Calculated properties

At the DFT (PBE) level, a nanosheet of Bi₆Sb₂Se₇S₅ (remark: doubtful: it includes the strain energy of another functional's geometry) shows a mixing energy relative to isostructural Bi₃SbSe₆ and Bi₃SbS₆ sheets of 5.453 meV per atom.